DFT results

MnRhNiZn (Pmmm) was studied in SevenNet-0 (machine-learned potential), where its lowest q = 0 optical phonon frequency ν_opt (minus sign if imaginary) equals 72.06 cm-1.
C12H20CoN2O12 (No. 12) was studied in r2SCAN+rVV10, where its lowest q = 0 optical phonon frequency ν_opt (minus sign if imaginary) equals -295.5 cm-1.
Ba2FePbO6 (Fm-3m) was studied in CHGNet 0.3.0 (machine-learned potential) (remark: not the ground state), where its lowest q = 0 optical phonon frequency ν_opt (minus sign if imaginary) equals -73.98 cm-1.
Nb4WB6 (No. 65) was studied in PET-OMat-S (machine-learned potential), where its lowest q = 0 optical phonon frequency ν_opt (minus sign if imaginary) equals 99.23 cm-1.
Within MACE-MPA-0 (machine-learned potential), WRu3NiSi5 (No. 99) is found to have a lowest q = 0 optical phonon frequency ν_opt (minus sign if imaginary) of 54.20 cm-1.
TiMoIr2Co4 (No. 38) was studied in SevenNet-0 (machine-learned potential), where its lowest q = 0 optical phonon frequency ν_opt (minus sign if imaginary) equals 64.51 cm-1.
Fe5In (No. 65) was studied in MACE-MPA-0 (machine-learned potential), where its lowest q = 0 optical phonon frequency ν_opt (minus sign if imaginary) equals 93.79 cm-1.
Within PBEsol, GaB2NP2 (No. 156) is found to have a lowest q = 0 optical phonon frequency ν_opt (minus sign if imaginary) of 139.8 cm-1.